| compound | space group | case | method | remark | change in the relaxed work of separation per Sb atom (its segregation energy from the crystal to the new surface, negative if it embrittles) [eV] | relative change in the relaxed work of separation (from the pure crystal's) [%] | relaxed work of separation (both faces together) [J/m²] |
|---|---|---|---|---|---|---|---|
| silicon | Fd3̄m | (111) cleavage through a layer of substitutional Sb on Si sites, Sb coverage 1.95 atoms nm⁻² or 1 per 4 primitive 1×1 cells, no net cell charge, cleavage through a 2.36 Å interlayer gap | PBEsol on rescaled r2SCAN geometries | not checked against measurements; may depend on the slab's thickness; less certain, as the guest may lift the face's reconstruction | -1.20 | -13.3 | 2.46 |